Within revTPSS, rhombohedral La3In3Sc2O12 (R3) (remark: doubtful: it includes the strain energy of another functional's geometry) is found to have an In3ScO6–La3ScO6 mixing energy (R-3 endmembers as reference) of 44.40 meV/atom.